Computed values

Calculations on Ga-doped polar orthorhombic Hf₀.₅Zr₀.₅O₂ (Pca2₁) with Ga on 12.5% of cation sites and charge-compensating vacancies on 3.12% of O sites (lattice-matched to the polar phase's (001) plane under +2% biaxial strain, own minimum-energy orientation, cation disorder from a single Hf₁₄Zr₁₄Ga₄O₆₂ SQS) with HSE06 on r2SCAN+rVV10 geometries (remark: not checked against measurements) yield a theoretical band-gap energy (counting any defect levels) of 5.43 eV. Calculations on the aqueous conversion of [Pb(C4H5O6)(H2O)4]⁺ (roughly square pyramidal, singlet, ligand bound by 1 carboxyl O, protonated at alcohol O ×2 and carboxyl O) to [Pb(C4H5O6)(H2O)3]⁺ (seesaw, singlet, ligand bound by 1 carboxyl O, protonated at alcohol O ×2 and carboxyl O) (balanced by liquid water; ligand, in any protonation state: L-tartrate) with r2SCAN-D4/SMD//B3LYP-D4 with no outer waters (remark: not checked against measurements) yield a standard Gibbs energy difference (products − reactants) at 25 °C of 3.7 kJ/mol. With HSE06 on r2SCAN+rVV10 geometries, we obtain for polar orthorhombic (Pca21) HfO2 with Er on 6.25% of the cation sites and compensating vacancies on 1.56% of the O sites ((001) film at 0% biaxial strain, one quasi-random Hf30Er2O63 cell, uniform polarization reversal with oxygen crossing the cation planes, through Pbcm) (remark: 4f levels left out) a theoretical band-gap energy (at the transition state) of 4.82 eV. With r2SCAN ΔSCF on r2SCAN+rVV10 geometries, we obtain for a surface Ge atom (bonded to 3 Ge, and to Si of the adsorbate; 0.5 Å below the adsorbate-free surface's top heavy atom) beside the adsorbed product of the step SiH(NMe2)3 → SiH(NMe2)2* + NMe2* on unpassivated germanium (100) in the p(2×2) tilted-dimer structure (adsorbate coverage of 0.78 per nm²) (remark: its lab check passed, but had no case like this; a 3p hole stands in for the 3d one; the product may have lower forms) a binding energy E_b of the germanium 3d5/2 level with respect to the vacuum level of the surface without adsorbates (calibrated to one measured line) of 33.89 eV, a ΔBE(Ge 3d5/2) vs. the substrate peak of 0.10 eV, an initial-state contribution to the Ge 3d5/2 core-level shift relative to the substrate peak of 0.02 eV and a final-state contribution to the Ge 3d5/2 core-level shift relative to the substrate peak of 0.08 eV. Calculations on the aqueous cleavage of the Si-O bond of SiF-O at a corner of the cube Si8O12, whose other corners bear H (a cluster model of SiO2) by OH⁻ (with 3 extra explicit water molecules and 1 M etchant, via an associative route) with ωB97M-V/SMD//B3LYP-D4 (remark: this method missed its lab check) yield a gas-phase electronic term ΔE‡_gas of the Gibbs energy of activation at 25 °C of -65.3 kJ/mol, an implicit solvation contribution to the free energy barrier at 25 °C of 52.2 kJ/mol, a ZPE contribution to ΔG‡ at 25 °C of 7.7 kJ/mol, a thermal enthalpy term in the activation free energy at 25 °C of -2.0 kJ/mol and an entropy term (-TΔS) of the free energy barrier at 25 °C of 61.6 kJ/mol. With hybrid DFT (HSE06), we obtain for Tc_In in bixbyite In₂O₃ in Ia3̄ (charge +3, spin 1/2, on the In site with 6 O at a mean 2.19 Å, about C2 symmetry, nucleus: O with 1 Tc at 1.85 Å and 3 In at 2.34 to 2.42 Å, 1.85 Å from the atom with the most spin, mean of 2 alike) a ¹⁷O Fermi contact term of -6.05 MHz, an anisotropic ¹⁷O hyperfine coupling constant b (A∥ = a + 2b) of -14.8 MHz, an e²qQ/h for ¹⁷O of 3.61 MHz, an electric field gradient asymmetry parameter of 0.48, a spin-up minus spin-down electron count in the atom's Voronoi cell of 0.083 electrons and an atomic s spin population ρ_s (PAW sphere) of 0.001 electrons. Calculations on an O atom (bonded to 1 In and 2 Ga; 2.79 Å from the defect) at an O vacancy holding one H (charge -1; as H on metal; the missing O was bonded to 1 In and 2 Ga; nearest metals In at 1.9 Å, Ga at 2.0 Å, Ga at 2.8 Å, Ga at 3.5 Å and Ga at 3.6 Å) in amorphous In-Ga-O with In:Ga = 1:5 with LAK on r2SCAN geometries (remark: such values missed their lab check; a learned potential made the glass; it may ionize in a larger cell; metals trap two of the electrons, and in HSE06 such forms are almost never as stable as charge +1) yield an electric quadrupole coupling constant C_Q of the O-17 nucleus of 5.31 MHz. With ωB97M-V/C-PCM//B3LYP-D4, we obtain for the reaction H₂O₂ + Si(OH)₃(NHSi(OH)₃) → Si(OH)₃(NH₂) + Si(OH)₃(OOH) in aqueous solution (undissociated species, c = 1 mol/L, pure H2O as implicit solvent only) (remark: checked against only a few measurements) a reaction free energy at 25 °C of -21.1 kJ/mol. Calculations on an O atom (bonded to 2 In and 2 Zn; 2.79 Å from the defect) at an O vacancy holding one H (charge -1; as H on metal; the missing O was bonded to 1 In and 2 Zn; nearest metals Zn at 1.8 Å, In at 2.4 Å, Zn at 2.4 Å, In at 3.4 Å and Zn at 3.7 Å) in amorphous In-Zn-O with In:Zn = 1:1 with HSE06 on r2SCAN geometries (remark: such values missed their lab check; a learned potential made the glass; it may ionize in a larger cell; metals trap two of the electrons, and in HSE06 such forms are almost never as stable as charge +1) yield an electric quadrupole coupling constant C_Q of the O-17 nucleus of -3.73 MHz. With DFT (PBEsol), we obtain for the band of the scissor of NH2 bonded to Si (2 modes per cell) at the reacting site before the step N-H* + Hf(NEtMe)4 → N-Hf(NEtMe)3* + HNEtMe on Si(100)-(2×1):H,NH₂ (one of each per dimer, NH₂ at the same end of every dimer in a row) (1.2 nm² per periodic cell) (remark: not checked against measurements; rough, from few k-points) a sum of the two in-plane components of the infrared intensity per cell of 19 km/mol. With DD-r2SCAN, we obtain for Ge_Al in sapphire (Al₂O₃) (spin magnetic moments of 1 and 0 μB in charge states -2 and -3, respectively) (remark: one charge is never the lowest (negative U); one vibration describes it poorly; such barriers missed their lab check, and real ones can be far lower) a classical electron capture barrier at charge -2 from the configuration coordinate diagram of 0.07 eV and a Marcus-theory energy barrier to electron capture, initial charge -2 of 0.04 eV. Calculations on CH₃NC(CH₃)NCH₂ on the (001) face of Al/Cu-terminated η2-CuAl in the b < c < a setting with RPBE//rev-vdW-DF2 (remark: the same calculation in rev-vdW-DF2 missed its lab check) yield a ΔE_ads (negative for stable adsorption) of -2.44 eV and a ΔE_f (vs. CH₄(g), NH₃(g), H₂(g)) of 4.34 eV. With DD-r2SCAN, we obtain for C on N's site next to interstitial H in β-Si3N4 in P63/m (on the N site with 3 Si neighbours at a mean 1.74 Å, net spin 1 μB at charge -1 and 0 μB at charge -2, in a metastable form at charge -2) (remark: one charge is never the lowest (negative U); the pair isn't bound at some charges; such values missed their lab check) an emission linewidth at 0 K for hole capture by the -2 charge state of 0.81 eV. Calculations on an O atom (bonded to 3 Ga; 2.24 Å from the defect) at interstitial H (charge -1; as a hydroxyl; nearest metals Ga at 2.3 Å, Ga at 2.6 Å, In at 2.6 Å, In at 2.9 Å and Ga at 3.1 Å) in amorphous In-Ga oxide (In:Ga = 1:1) with HSE06 on r2SCAN geometries (remark: such values missed their lab check; a learned potential made the glass; metals trap two of the electrons, and in HSE06 such forms are almost never as stable as charge +1; includes a lasting rearrangement of the glass) yield an electric quadrupole coupling constant C_Q of the O-17 nucleus of 6.46 MHz. Calculations on the adsorbed product of the step OH* + HCOOH → O2CH* + H2O on hydroxylated hexagonal La₂O₃(0001) with a surface OH concentration of 10.0 × 10¹⁴ cm⁻² (adsorbate coverage of 0.83 per nm²) with r2SCAN on r2SCAN+rVV10 geometries (remark: one of several forms of this termination; the surface is metastable, as it has a lower form; the product may have lower forms) yield an E_vac(with adsorbate) − E_vac(without adsorbate) of 0.11 eV. With r2SCAN+rVV10 on rescaled r2SCAN geometries, we obtain for He interstitial migration in RhSi in Pnma (via a kick-out step in which He replaces a lattice Si atom) (remark: not checked against measurements) a migration barrier for 3D diffusion without ZPE correction of 1.28 eV and an E_m for 3D diffusion (incl. r2SCAN ZPE) of 1.23 eV.